{"compound": "α-cristobalite SiO2(101) with 4.9 single silanols per nm²", "system": "reaction O-H* + SiMe3Cl → O-SiMe2Cl* + CH4 (first ligand exchange), 1.63 nm² cell", "method": "ωB97M-V//r2SCAN+rVV10", "remark": "not checked against measurements", "adsorption energy before reaction (negative if bound) [eV]": -0.55, "reaction energy (from the separated reactants to the separated products, at the best site found) [eV]": -1.64}
{"compound": "H-covered Si(001)-2×1", "system": "reaction SiCl2(g) + H* → SiHCl2* (insertion in a surface bond) at a surface Si atom, 2.36 nm² simulation cell", "method": "HSE06-D3(BJ)//r2SCAN+rVV10", "remark": "not checked against measurements", "adsorption energy before reaction (negative if bound) [eV]": -0.94, "reaction energy (from the separated reactants to the product) [eV]": -2.18}